DFT results

atomic H adsorbed on Mo(110) precovered with 1.7 PhEt per nm², 1.75 nm² cell, PhEt: ethylbenzene by RPBE//rev-vdW-DF2 (remark: the same calculation in rev-vdW-DF2 missed its lab check on clean surfaces; the search may have missed a lower arrangement of the layer) -> H2(g)-referenced formation energy -0.55 eV